In3Al2P4As [R3m, rhombohedral]; GFN1-xTB (tight binding); average volume per atom 24.4 Å^3/atom